Simulation summary

| crystal | symmetry | theory | formation energy per atom [eV atom⁻¹] |
|---|---|---|---|
| Tl2Ti3B4 | R-3m, no. 166 | r²SCAN | -0.68 |
| Sc4SbAs3 | Pm-3m, no. 221 | r2SCAN+rVV10 | -1.44 |
| Sc3C2F | Cmcm, no. 63 | PBEsol | -1.35 |
| Ru2TeS3 | P21, no. 4 | r2SCAN+rVV10 | -0.54 |
| GaRhTi6 | Pmna, no. 53 | r²SCAN | -0.41 |
| Ba2CO4 | Pnma | r²SCAN | -2.50 |
| ZnCdCu4Ge2O8 | P1, no. 1 | r²SCAN | -1.13 |
| Ru4Ti3GaCu4O24 | Immm, no. 71 | r²SCAN | -1.50 |